MoO5P [P4/n], O-site N (NO) (1-fold site), N doping level: 10%
functional: rSCAN
net spin magnetisation per cell: 1 μ_B
maximum local spin moment: 0.372 μ_B

Cl6Cs2KRh [Fm-3m], (110) facet, 7.4 Å thick film
functional: HSE06
conduction band minimum below the vacuum level: 3.08 eV

AuIn2La3Mg3 [P31m], In-site Hg (HgIn), 1/12 substitution
functional: r2SCAN
average DOS within approximately ±0.4 eV of the Fermi level: 0.805 states/eV per atom

MnPtSe4 [C2/m], Mn-site Cr (CrMn), 1/6 substitution
functional: PET-OMat-S (machine-learned potential)
remark: not the ground state; doubtful: it includes the strain energy of another functional's geometry
substitution energy E_sub: -0.05 eV

Mg5InY8Ga2 [I4mm], far pair
functional: TM
remark: doubtful: it includes the strain energy of another functional's geometry
pairwise interaction energy ΔE_int (positive = repulsive): 0.091 eV

Au3Pd2Sn2 [C2/m], (110) facet, 9.8 Å thick film
functional: vdW-DF3-opt2
average DOS within approximately ±0.2 eV of the Fermi level: 0.444 states/eV per atom

Se4Ta [P4/mcc], (110) facet, 16.7 Å thick film
functional: PBEsol
surface energy γ: 0.19 J m-2

Br4H4O3SZr4 [R3m]
functional: rev-vdW-DF2
CBM effective mass: 1.62 m_0